First-principles data

At the r2SCAN meta-GGA level, a vacancy on the Si site near the SiO2-on-4H-SiC(1-100) interface (4H-SiC side of interface 2, depth 5.6 Å, site with 4 C neighbors) (remark: one site in one model; the defect moves or rebonds away from this site; the same calculation in HSE06 missed its lab check) shows an effective correlation energy U_eff at charge state +1 of 0.77 eV, an effective correlation energy U_eff at charge state 0 of -0.49 eV and an effective correlation energy U_eff at charge state -1 of 0.90 eV.